DFT results

r²SCAN on HSE06 geometries predicts that the C_i–P_Si center in 4H-SiC (P63mc) (4H polytype, charge +1, spin 1, on the hexagonal site of Si, about Cs symmetry, nucleus: Si with 4 C at 1.79 to 1.88 Å, 1.79 Å from the atom with the most spin, mean of 2 alike) has a ∫(ρ↑ − ρ↓) dV over the atom's Voronoi cell of 0.044 electrons.

optB88-vdW//rev-vdW-DF2 predicts that the reaction tmm* → CH2C(CH)CH2* + H* on Mo(111) (tmm: trimethylenemethane) (remark: not checked against measurements) has a reaction energy for separately adsorbed reactants and products of 0.08 eV.

r²SCAN+rVV10//rev-vdW-DF2 predicts that CH2C(O)CHCO* → CH2C(CH)O* + CO* on Rh(111) (remark: not checked against measurements; the slab's lower magnetic state isn't used) has a reaction energy for separately adsorbed reactants and products of -0.28 eV.

B3LYP-D4/C-PCM predicts that HF-induced Si–O bond rupture in the HSQ model compound SiH2(OSiH3)–OSiH3 in aqueous media (3 further explicit waters, etchant at 1 mol/L, associative path) (remark: this method missed its lab check) has a Gibbs free energy at 25 °C of the upper point relative to the lower point (points taken from the ωB97M-V barrier) of 60.4 kJ mol⁻¹.

r²SCAN+rVV10 gives Sc-doped, O-deficient tetragonal Hf0.5Zr0.5O2 (P42/nmc) with Sc on 6.25% of cation sites and compensating vacancies on 1.56% of O sites (clamped to the polar phase's (111) plane at +1% biaxial strain, in its own lowest orientation, one quasi-random Hf15Zr15Sc2O63 cell) an effective coordination number (ECN) of O of 3.3 and a mean bond length of oxygen atoms of 2.138 Å.

r²SCAN+rVV10 gives a rearranged form of bare monoclinic HfO2(001), after replacing 2.8 O per nm² by 2 Cl each (1.05 nm² cell) (remark: a rebuilt layer, which a real surface needn't reach) a HOMO level of the slab's upper half relative to vacuum of -8.05 eV and a local LUMO energy in the slab's upper half (vacuum level as zero) of -3.46 eV.

r²SCAN+rVV10 gives polar orthorhombic (Pca21) Hf0.5Zr0.5O2 with Bi on 18.8% of the cation sites and compensating vacancies on 4.69% of the O sites (stress-free, one quasi-random Hf13Zr13Bi6O61 cell, single domain, axis 1 the long one and 3 along the polarization as counted from fluorite) an e33 (clamped-ion) of 0.50 C/m2, an internal-strain term of e33 of -0.65 C/m2 and a clamped-ion elastic stiffness C33 of 386 GPa.

rev-vdW-DF2 gives Ta(CO)3* dissociation to Ta(CO)2* + CO* on TaSi2(10-12)-Si (remark: this method puts whole depositions too far uphill) a reaction energy for separately adsorbed reactants and products of 0.03 eV.

r²SCAN-D4//ωB97X-D3(BJ) gives gaseous MoEtCl⁻ (sextet, rearranged, anion of: chloro(ethyl)molybdenum) an electronic energy of the quartet relative to the sextet of 0.52 eV.

r²SCAN predicts that monoclinic (P21/c) ZrO2 with Ti on 6.25% of the cation sites (clamped to the polar phase's (111) plane at +2% biaxial strain, in its own lowest orientation, one quasi-random Zr30Ti2O64 cell) (remark: not checked against measurements) has an orientationally averaged static dielectric constant, clamped cell of 23.4, a strain-clamped static relative permittivity normal to the film, long axis at about 55° and twofold axis at about 55° to the normal, which lies in the obtuse angle of 24.3, an orientationally averaged ε∞ of 5.12, a lowest principal clamped static permittivity ε^S of 18.5, an intermediate principal clamped static permittivity ε^S of 25.3 and a highest principal static k value at fixed strain of 26.3.

DFT-LDA gives rutile TiO2 with 2 Ti replaced by Ga and 2 interstitial hydrogen in a supercell of 8 formula units (lowest arrangement found, stress-free, space group P1, the ideal rutile cell's axes a ≤ b, single domain at 0 K and fixed strain) (remark: the same calculation in r2SCAN+rVV10 missed its lab check; undoped rutile TiO2 comes out much too soft) a differential permittivity along c averaged over fields from −1 to +1 MV/cm of 83.9, a P_ind (1 MV/cm, c axis, stiffer polarity) of 7.31 μC/cm2, a charged energy density at 1 MV/cm along c, in the less polarisable sense of 3.60 J/cm³, a P(1 MV/cm) − P(0) along c in the softer sense of 7.36 μC/cm2 and a stored energy density at 1 MV/cm along c (softer field polarity) of 3.60 J/cm³.

transition-state theory on rev-vdW-DF2//r²SCAN+rVV10 (no better than guessing on published processes) gives the initial uptake of dichlorobis(cyclopentadienyl)hafnium after the inhibitor (dimethylamino)trimethylsilane (100 Pa; a layer with a one-molecule gap in each cell wherever it stays) on bare W(110) versus amorphous SiO2 with 4.1 OH per nm² (precursor at 10 Pa) (remark: this method missed its lab check on sticking probabilities; first steps on ideal surfaces, not a film's selectivity; one patch of a glass that a learned potential made; the reference surface relaxed to a lower form; the slab has a lower form; this approach missed its lab check on selectivity; uptake on SiO2 may be too high; uptake on W(110) may be too high) a log10 of the W(110)/SiO2 uptake rate ratio at 150 °C of 15.4.